DFT results

alpha-Al2O3 (R-3c), Cl on O's site next to Ge on Al's site, charge -2; DFT-r2SCAN (remark: such values missed their lab check); O 1s binding-energy shift from the defect-free crystal in the initial-state approximation (average of 2 atoms 3.6 Å from the defect center) -0.70 eV; O 1s binding energy shift relative to defect-free bulk in the initial-state approximation (single atom 3.8 Å from the defect centre) -0.44 eV; O 1s binding energy shift relative to defect-free bulk in the initial-state approximation (single atom 4.1 Å from the defect centre) -0.48 eV; O 1s binding energy shift relative to defect-free bulk in the initial-state approximation (single atom 5.0 Å from the defect centre) -1.12 eV; O 1s binding-energy shift from the defect-free crystal in the initial-state approximation (average of 2 atoms 5.6 Å from the defect center) -1.06 eV
baddeleyite (ZrO2), O–Ti defect pair (O_i–Ti_Zr), charge -2; DFT-r2SCAN (remark: such values missed their lab check); O 1s binding energy shift relative to defect-free bulk in the initial-state approximation (single atom 3.0 Å from the defect centre) 0.01 eV; O 1s binding energy shift relative to defect-free bulk in the initial-state approximation (single atom 3.2 Å from the defect centre) -0.52 eV; O 1s binding-energy shift from the defect-free crystal in the initial-state approximation (average of 2 atoms 3.4 Å from the defect center) -0.41 eV; O 1s binding energy shift relative to defect-free bulk in the initial-state approximation (single atom 3.6 Å from the defect centre) -0.17 eV; O 1s binding energy shift relative to defect-free bulk in the initial-state approximation (single atom 3.7 Å from the defect centre) -0.56 eV; O 1s binding energy shift relative to defect-free bulk in the initial-state approximation (single atom 4.1 Å from the defect centre) -0.50 eV
cubic Y2O3, Si–Al defect pair (Si_Y–Al_Y), charge +1, on the Y site with 6 O at 2.28 Å and the Y site with 6 O at 2.25 to 2.33 Å; DFT-r2SCAN (remark: such values missed their lab check); O 1s binding energy shift relative to defect-free bulk in the initial-state approximation (single atom 1.5 Å from the defect centre) -0.40 eV; O 1s binding energy shift relative to defect-free bulk in the initial-state approximation (single atom 1.6 Å from the defect centre) 0.42 eV; initial-state O 1s core-level binding energy shift relative to pristine bulk for an atom 2.6 Å from the defect center (3rd highest value among 3 inequivalent site types at that distance) 0.18 eV; initial-state O 1s core-level binding energy shift relative to the pristine crystal for an atom 2.6 Å from the defect center (2nd highest value among 3 inequivalent site types at that distance) 0.79 eV; initial-state ΔEB(O 1s), defective minus perfect crystal, for a single atom 2.6 Å from the defect centre (highest signed value of 3 site types there) 1.03 eV; O 1s binding energy shift relative to defect-free bulk in the initial-state approximation (single atom 2.8 Å from the defect centre) 0.07 eV
monoclinic HfO2 (P21/c), substitutional Cd impurity at the Hf site (Cd_Hf), charge 0; DFT-r2SCAN (remark: such values missed their lab check); O 1s binding energy shift relative to defect-free bulk in the initial-state approximation (single atom 2.1 Å from the defect centre) -0.15 eV; initial-state O 1s core-level binding-energy shift relative to the perfect crystal (single atom 2.2 Å from the defect center, lower value of the 2 inequivalent sites at that distance) -0.45 eV; initial-state O 1s core-level shift (CLS, binding-energy scale) from pristine bulk for one atom in the shell 2.2 Å from the defect center, higher in value of the shell's 2 site classes -0.38 eV; initial-state O 1s core-level binding-energy shift relative to the perfect crystal (single atom 2.3 Å from the defect center, lower value of the 2 inequivalent sites at that distance) -0.28 eV; initial-state O 1s core-level shift (CLS, binding-energy scale) from pristine bulk for one atom in the shell 2.3 Å from the defect center, higher in value of the shell's 2 site classes -0.11 eV; O 1s binding energy shift relative to defect-free bulk in the initial-state approximation (single atom 2.4 Å from the defect centre) -0.53 eV
HfSiO4 (I41/amd), vacancy–Ti defect pair (V_Hf–Ti_Hf), charge 0; DFT-r2SCAN (remark: such values missed their lab check); O 1s binding energy shift relative to defect-free bulk in the initial-state approximation (single atom 2.9 Å from the defect centre) 2.50 eV; O 1s binding energy shift relative to defect-free bulk in the initial-state approximation (single atom 3.1 Å from the defect centre) 2.46 eV; O 1s binding-energy shift from the defect-free crystal in the initial-state approximation (average of 2 atoms 3.4 Å from the defect center) 0.04 eV; O 1s binding energy shift relative to defect-free bulk in the initial-state approximation (single atom 3.7 Å from the defect centre) -0.72 eV; Si 2p binding energy shift relative to defect-free bulk in the initial-state approximation (single atom 3.8 Å from the defect centre) -0.53 eV; O 1s binding energy shift relative to defect-free bulk in the initial-state approximation (single atom 3.8 Å from the defect centre) 0.33 eV
A-La2O3, Sr–Hf defect pair (Sr_La–Hf_La), charge -2, on the O site with 4 La at 2.37 to 2.45 Å; DFT-r2SCAN (remark: such values missed their lab check); O 1s binding energy shift relative to defect-free bulk in the initial-state approximation (single atom 1.3 Å from the defect centre) -0.17 eV; O 1s binding energy shift relative to defect-free bulk in the initial-state approximation (single atom 2.2 Å from the defect centre) 0.02 eV; O 1s binding energy shift relative to defect-free bulk in the initial-state approximation (single atom 2.3 Å from the defect centre) -0.53 eV; O 1s binding energy shift relative to defect-free bulk in the initial-state approximation (single atom 2.7 Å from the defect centre) -0.03 eV; initial-state O 1s core-level binding-energy shift relative to the perfect crystal (single atom 3.1 Å from the defect center, lower value of the 2 inequivalent sites at that distance) -0.33 eV; initial-state O 1s core-level shift (CLS, binding-energy scale) from pristine bulk for one atom in the shell 3.1 Å from the defect center, higher in value of the shell's 2 site classes 0.06 eV
MgO, Sc–B defect pair (Sc_Mg–B_Mg), charge 0; DFT-r2SCAN (remark: such values missed their lab check); O 1s binding energy shift relative to defect-free bulk in the initial-state approximation (single atom 3.0 Å from the defect centre) 0.27 eV; O 1s binding energy shift relative to defect-free bulk in the initial-state approximation (single atom 3.3 Å from the defect centre) -0.58 eV; O 1s binding energy shift relative to defect-free bulk in the initial-state approximation (single atom 3.5 Å from the defect centre) -0.16 eV; O 1s binding energy shift relative to defect-free bulk in the initial-state approximation (single atom 3.6 Å from the defect centre) -0.15 eV